First-principles data

| compound | space group | functional | energy of formation [eV/atom] |
|---|---|---|---|
| Na2ZrS3 | C2/m | B3LYP | -1.72 |
| GaHf2(CN2)N3 | P-6m2 | r2SCAN | -1.02 |
| Nb2O3F3 | Cm | r2SCAN+rVV10 | -3.02 |
| FeRhO3 | R-3 | r2SCAN+U | -1.30 |
| SrCd2Sb2 | P-3m1 | r2SCAN+rVV10 | -0.64 |
| TiMo2Al | Fm-3m | r2SCAN | 0.03 |
| Mg4Pt4GeSb3 | P-43m | r2SCAN+rVV10 | -0.70 |
| SrPb4Se5 | I4/mmm | r2SCAN+rVV10 | -1.01 |